DFT results

With HSE, we obtain for a Si atom (bonded to 4 O at 1.58 to 1.74 Å; 2.3 Å from the defect's centre; 2.4 Å into the amorphous SiO2 from the interface) at interstitial H (charge +1; 1.3 Å into the amorphous SiO2 from the interface) in a stack of SiO2 on Si0.75Ge0.25(110) strained to Si (remark: one small model of the interface) an IAO-derived net atomic charge q(Si) in the ground state of 1.84 e.